First-principles data

With PBEsol on HSE06 geometries, we obtain for a H interstitial defect complexed with a Zr-on-La substitution in A-La2O3 (charge +1, spin 1/2, about C1 symmetry, nucleus: La with 7 O at 2.33 to 2.87 Å and 1 H at 2.69 Å, 2.69 Å from the atom with the most spin) (remark: hardly checked against measurements for such a metal; this charge is never the stable one; the isotropic part lacks core polarization) an isotropic hyperfine constant a_iso of ¹³⁹La of 37.0 MHz and a b(¹³⁹La) (A∥ = a_iso + 2b) of 7.40 MHz.